DFT results

Task: estimate the r²SCAN result for orthorhombic NdBi2 (Cmce).
Answer: r2SCAN logarithmically averaged phonon energy ħω_log 7.9 meV and twice the first moment of the Eliashberg function α²F(ω) 31 meV²

Q: What does r²SCAN give for cubic RuBe4Al (F-43m)?
A: The r2SCAN logarithmically averaged phonon energy ħω_log is 39.5 meV, the defect-free London length λ_L with the r2SCAN functional is 46 nm, the ξ_clean (r²SCAN) is 875 nm and the λ⟨ω²⟩ (r2SCAN) is 1026 meV².